Calculated properties

As4OSe4Te (space group Cm) was studied in PBE+D3(BJ), where its formation energy equals -0.18 eV/atom. Within PET-OMat-S (machine-learned potential), GaB5N5P (space group P3m1) (remark: doubtful: it includes the strain energy of another functional's geometry) is found to have a formation energy of -0.34 eV/atom.